Ru3Ir intermetallic [Imm2], (100)-oriented surface, thickness t = 8.1 Å
functional: PBEsol
mean nearest-neighbour (NN) spacing: 2.573 angstrom
z_max − z_min of the slab's atomic positions: 6.537 angstrom
closest atom–atom distance: 2.562 angstrom

HfTiSe2Te2 [P2/m], sheet, 1 layer
functional: PBE+D3(BJ)
near-Fermi-level density of states (DOS, window half-width ≈ 0.2 eV): 0.287 states/eV per atom

BeCdSeTe(11-20) slab [P3m1], thickness t = 10.4 Å
functional: PBE
mean nearest-neighbour (NN) spacing: 2.367 angstrom
z_max − z_min of the slab's atomic positions: 8.873 angstrom
closest atom–atom distance: 2.139 angstrom

palladium nickel germanide (PdNiGe2), (100) slab, ~9 Å thick, indexed on the ordered crystal's axes, outermost Ni replaced by Pt
functional: PBE
WF: 4.57 eV

rock salt RbH(110) slab [Fm-3m], thickness t = 16.8 Å
functional: PBEsol
z_max − z_min of the slab's atomic positions: 14.49 angstrom
closest atom–atom distance: 2.824 angstrom

ZnCd4S4Te [I-4m2]
functional: PBEsol
enthalpy of formation: -0.59 eV per atom

VLi6Br7Cl [I4mm]
functional: PBE
net magnetization: 0.20 μB per atom

rock salt CdO(110) slab, thickness t = 8.3 Å
functional: r²SCAN
WF: 4.91 eV

BiSbSeTe2, neutral tellurium-on-antimony antisite (Te_Sb) in a sheet, 20-atom supercell
functional: PBE
WF: 4.59 eV

Cs2TeI6 [Fm-3m], (111) surface, 20.1 Å film
functional: LDA
CBM depth below vacuum: 4.58 eV

TaW2Mo [Cmm2]
functional: PBEsol
lowest zone-center optical phonon frequency (negative if imaginary): 91.47 1/cm

tungsten titanium carbide (WTi3C4) [R-3m]
functional: PBE
near-Fermi-level density of states (DOS, window half-width ≈ 0.4 eV): 0.287 states/eV per atom